DFT results

compound	system	method	remark	result
polar orthorhombic ZrO2 (space group 29) with cation-site Sr at 3.12% and compensating O vacancies on 1.56% of the O sublattice	film constrained in plane to the (111) net of the polar phase, biaxially strained by -2%, own lowest-energy orientation, alloy modeled by one Zr31SrO63 SQS	r2SCAN+rVV10	-	mean qB(Sr) 1.59 e; mean qB(Zr) 2.68 e; mean qB(O) -1.34 e
Sr-doped tetragonal (P42/nmc) HfO2 with Sr on 6.25% of cation sites and compensating vacancies on 3.12% of O sites	film constrained in plane to the (001) net of the polar phase, biaxially strained by 0%, own lowest-energy orientation, alloy modeled by one Hf30Sr2O62 SQS	r2SCAN+rVV10	the tetragonal cell is distorted, and is tetragonal only on average	mean qB(Sr) 1.60 e; mean qB(Hf) 2.73 e; mean qB(O) -1.37 e
polar orthorhombic (Pca21) HfO2 with Sr on 3.12% of the cation sites and compensating vacancies on 1.56% of the O sites	(001) film at -2% biaxial strain, one quasi-random Hf31SrO63 cell	r2SCAN+rVV10	-	mean qB(Sr) 1.58 e; mean qB(Hf) 2.72 e; mean qB(O) -1.36 e
polar orthorhombic Hf0.5Zr0.5O2 (space group 29) with cation-site Sr at 3.12% and compensating O vacancies on 1.56% of the O sublattice	film orientation (111), 0% biaxial strain, Zr16Hf15SrO63 simulation cell, one quasi-random structure	r2SCAN+rVV10	-	mean qB(Sr) 1.59 e; mean qB(Hf) 2.73 e; mean qB(Zr) 2.69 e; mean qB(O) -1.36 e